Calculated properties

a-HfO₂ carrying 6.7 OH nm⁻², 6.7 nm⁻² of which were then replaced by Br, recoil ejection of HfBr3 from the surface, kick along the outward normal to the group HfBr3 as a whole with ligands that it shared with its neighbours, which has 2 Hf-O and 1 Br-Hf bonds to the surface and whose Hf lies 2.07 Å below the highest atom, 1.19 nm² cell at 0 K
functional: r²SCAN
remark: not checked against measurements; a learned potential made the glass
energy to remove a neutral HfBr₃ fragment to infinity without any relaxation: 8.41 eV